Calculated properties

Within r2SCAN, an O vacancy holding one H (charge 0; as H on metal; the missing O was bonded to 2 In, 1 Ga and 1 Zn; nearest metals In at 1.9 Å, In at 2.1 Å, Zn at 2.2 Å, Ga at 3.3 Å and Ga at 3.4 Å) in non-crystalline InGaZnO$_{4}$ (remark: not checked against measurements; a learned potential made the glass; it may ionize in a larger cell; this form is never the stable one in HSE06) is found to have a standard deviation of the complete electron paramagnetic resonance line shape from hyperfine coupling to indium, gallium and hydrogen nuclei of 369.3 mT, a standard deviation of the complete electron paramagnetic resonance line shape from hyperfine coupling to all indium, gallium and hydrogen nuclei but the single largest contributor of 45.4 mT and a spin delocalization (participation ratio, fraction of the ~170-atom cell) of 0.047.